Calculated properties

r²SCAN gives S solute at the Σ9(221)[1-10] STGB in fcc Rh (most stable interstitial site, one solute atom per 0.87 nm²) (remark: this method missed its lab check) a segregation energy from a substitutional site in bulk Rh (negative if bound) of -1.64 eV.